Calculated properties

When a shorted FeCAP made of (001)-oriented Pca21 Hf₀.₅Zr₀.₅O₂ and (111)-oriented, titanium-terminated TiN electrodes (8 cation planes thick, ordered alloy, rock-salt TiN strained to fit the film, abrupt single-domain model, polarization counted from cubic fluorite, polarized from bottom to top, with one added H atom between cation planes 6 and 7 from the bottom, one per 79 Å², neutral cell, planes counted from the interface that the polarization points away from) is calculated with r2SCAN+rVV10 (remark: not checked against measurements; the film became distorted at an interface), the defect-induced Δ(E_band − EF) in cation plane 7 is -0.18 eV and the defect-induced Δ(E_band − EF) in cation plane 8 is -0.02 eV.

We ran r2SCAN+rVV10 on the short-circuited Mo(110)/Pca2_1-Hf₀.₅Zr₀.₅O₂(001)/Mo(110) heterostructure (8 cation planes thick, ordered alloy, bcc Mo strained to fit the film, abrupt single-domain model, polarization counted from cubic fluorite, polarized from bottom to top, with one added O atom between cation planes 4 and 5 from the bottom, one per 79 Å², neutral cell, planes counted from the interface that the polarization points away from) (remark: not checked against measurements) and found that its defect-induced Δ(E_band − EF) in cation plane 7 is -0.01 eV and its defect-induced Δ(E_band − EF) in cation plane 8 is 0.00 eV.